First-principles data

Task: estimate the r²SCAN+D3(BJ) result for a two-dimensional (2D) nanosheet of ScSbSeTe2 (space group #160) (3 monolayers).
Answer: mean nearest-neighbour distance 2.850 Å, z_max − z_min of the atomic positions 27.02 Å and average interlayer distance d 10.03 Å

Task: estimate the GGA-PBE result for a (0001) slab of In2O3 (approximately 10 Å thick, with Y on the outermost In sites).
Answer: mean nearest-neighbour distance 2.120 Å, z_max − z_min of the atomic positions 8.436 Å and distance from a substituted site to the nearest host atom in the film 2.066 Å

Q: What does GGA-PBE give for a sheet of ZrTiTe2Se2?
A: The mean nearest-neighbour distance is 2.683 Å, the z_max − z_min of the atomic positions is 3.756 Å, the unit-cell edge length a is 3.720 Å, the unit-cell parameter b is 6.547 Å, the mean nearest-neighbour (NN) distance of selenium for a coordination number of 3 is 2.623 Å and the mean nearest-neighbour (NN) distance of tellurium for a coordination number of 3 is 2.867 Å.

Q: What does GGA-PBEsol give for CoNi3B2(110) surface (space group #42) (film thickness 7.2 Å)?
A: The mean nearest-neighbour distance is 2.019 Å, the slab thickness d between the centres of the outermost atoms is 6.326 Å and the smallest interatomic separation is 1.972 Å.

Q: What does PBE+D3(BJ) give for a sheet of Pt2S2SeTe (space group P3m1) (3 layers)?
A: The mean nearest-neighbour distance is 2.496 Å, the z_max − z_min of the atomic positions is 26.87 Å and the average interlayer distance d is 9.628 Å.

Q: What does PBE+D3(BJ) give for a two-dimensional (2D) nanosheet of VPt2Se6 (space group #12) (2 monolayers)?
A: The mean nearest-neighbour distance is 2.478 Å, the z_max − z_min of the atomic positions is 8.720 Å and the average interlayer distance d is 5.389 Å.

Q: What does LDA give for the (11-20) surface of In3Al2P4As (space group R3m) (4.0 Å film)?
A: The mean nearest-neighbour distance is 2.376 Å, the slab thickness d between the centres of the outermost atoms is 2.934 Å and the smallest interatomic separation is 2.286 Å.

Q: What does GGA-PBE give for HfTiN2(100) surface (space group #129) (film thickness 6.3 Å)?
A: The mean nearest-neighbour distance is 2.076 Å, the slab thickness d between the centres of the outermost atoms is 4.627 Å and the smallest interatomic separation is 1.990 Å.

Q: What does r²SCAN give for Zn4S3Se(11-20) surface (space group #156) (film thickness 9.6 Å)?
A: The mean nearest-neighbour distance is 2.303 Å, the slab thickness d between the centres of the outermost atoms is 8.334 Å and the smallest interatomic separation is 2.235 Å.

Task: estimate the GGA-PBEsol result for a (001) film of In (about 9 Å thick, with Au for the outermost In).
Answer: mean nearest-neighbour distance 2.773 Å, z_max − z_min of the atomic positions 4.999 Å and distance from a substituted site to the nearest host atom in the film 2.773 Å

Task: estimate the GGA-PBE result for L21 MgNi2Sn(110) surface (film thickness 4.4 Å).
Answer: mean nearest-neighbour distance 2.573 Å, slab thickness d between the centres of the outermost atoms 2.818 Å and smallest interatomic separation 2.561 Å

Task: estimate the GGA-PBEsol result for Ga3SbS4(100) surface (space group #139) (film thickness 5.4 Å).
Answer: mean nearest-neighbour distance 2.493 Å, slab thickness d between the centres of the outermost atoms 2.838 Å and smallest interatomic separation 2.463 Å